crystal & symmetry & case & theory & Al Bader charge q (ground state) [e] & change in Al Bader charge relative to the perfect crystal [e] \\
\hline
α-Al2O3 & R-3c & Ca on Al's site next to a vacancy of Al, charge -2, atom: Al with 6 O at 1.82 to 2.35 Å, 3.7 Å from the defect & r²SCAN & 2.50 & -0.01 \\